DFT results

bulk GaAs (F-43m) in which 3.12% of the gallium sites are occupied by manganese (impurity density 6.9×10²⁰ cm⁻³), periodically repeated neutral impurity with -43m point symmetry, at the pure host's r2SCAN lattice constants, SOC not included; DFT (r2SCAN) (remark: not checked against measurements); mean energy of the minority-spin Mn d level in the conduction band relative to the VBM: 1.89 eV; minority-spin Mn d conduction-band level bottom above the VBM: 1.55 eV; E_top(Mn d, minority spin, in CB) − E_VBM: 2.66 eV; occupancy of the minority-spin Mn d level in the conduction band: 0.0 %; Mn weight of the minority-spin Mn d level in the CB: 52 %